Computed values

NaCa3PtO6 (R-3c) was studied in r²SCAN, where its d_NN(Pt–O) equals 1.99 Å, its d_NN(Na–O) equals 2.34 Å and its d_NN(Ca–O) equals 2.37 Å.
Within r²SCAN+rVV10, C4H3BrO4 (P-1) is found to have a 4p orbital population per Br atom (occupied states) of 4.9 and a mean energy of the filled bromine 4p states measured from the valence band edge of -1.51 eV.
InWO2 (C2/m) was studied in r²SCAN+U, where its bulk modulus equals 94 GPa.
Within HSE06, CaGd2O4 (Pnma) is found to have a calculated smallest direct gap of 5.00 eV.
orthorhombic Ba2GeSbSe5 (Cmc21) was studied in r²SCAN+rVV10, where its occupied Sb 5s band center relative to the Fermi level equals -9.26 eV, its 5p orbital population per Sb atom (occupied states) equals 2.4, its 4p orbital population per Se atom (occupied states) equals 4.8 and its occupied Se 4p band center relative to the Fermi level equals -3.18 eV.
Within r²SCAN+rVV10, cubic ordered Cd0.875Zn0.125Te (F-43m) is found to have a stiffness matrix element C11 of 55.1 GPa, a stiffness matrix element C12 of 37.8 GPa and a stiffness matrix element C44 of 20.5 GPa.
Within HSE06, GaAsO4 (I-4) is found to have a calculated bandgap energy of 5.69 eV.
Within r²SCAN shifted to the HSE06 gap, monoclinic Ca6Ge2O (P21/c) is found to have a long-wavelength index of refraction of 3.46, an electronic part of the relative permittivity (ε_el) of 11.9, an index of refraction n for 589 nm light of 3.86, a double refraction at long wavelengths of 0.104, an optical birefringence at 589 nm of 0.070 and a direct absorption edge (α = 1 μm⁻¹) of 1.26 eV.
trigonal BaAl2Ti2O8 (P-3) was studied in r²SCAN, where its bulk modulus equals 77 GPa.
monoclinic Tl2ThCl6 (P21/c) was studied in r²SCAN+SOC, where its spin splitting of the valence band equals 0.00 meV, its α (VB spin splitting) equals 0.00 eV Å, its spin splitting of the conduction band equals 0.00 meV and its spin-splitting coefficient α for conduction electrons equals 0.00 eV Å.
MgZn3Al2 (C2/c) was studied in r²SCAN, where its intraband plasma frequency equals 8.56 eV, its v_F,rms equals 12.2 ×10⁵ m/s, its figure of merit ρ_0λ equals 8.72 ×10⁻¹⁶ Ω m², its ω_p,min equals 8.35 eV, its maximum plasma frequency equals 8.91 eV and its product of resistivity and electron mean free path along the most favourable axis equals 8.25 ×10⁻¹⁶ Ω m².
triclinic C16H26Cl4N2O8Pt (P-1) was studied in r²SCAN+rVV10, where its d_NN(H–O) equals 0.97 Å, its d_NN(N–H) equals 1.04 Å, its d_NN(H–C) equals 1.08 Å, its d_NN(C–O) equals 1.25 Å, its d_NN(H–Cl) equals 2.29 Å and its d_NN(Pt–Cl) equals 2.30 Å.